Simulation summary

formula, symmetry, system, theory, energy of substitution [eV]
monoclinic Ba₂Hf₃O₈, "C2/m, No. 12", "S on the O site (site 1 of 3), 1 in every 16 substituted", DFT-r2SCAN, 2.85